Calculated properties

HSEsol predicts that Al$_4$GaIn$_2$O$_{12}$Sc (P1) (remark: doubtful: it includes the strain energy of another functional's geometry) has an energy of mixing ΔE$_{mix}$ (reference states: InGaAl$_2$O$_6$ and InScAl$_2$O$_6$, both in space group Cm) of 3.841 meV atom⁻¹.